Simulation summary

Calculations on VSnS4 (P3m1) (+0.5% biaxial strain in the (0001) plane) with PBE+D3(BJ) yield a lattice strain perpendicular to the (0001) planes of -0.531 %.
Calculations on Ba$_3$Si$_6$N$_4$O$_9$ (No. 143) (+1.5% (0001) biaxial strain) with DFT-PBEsol yield a lattice strain perpendicular to the (0001) planes of -1.163 %.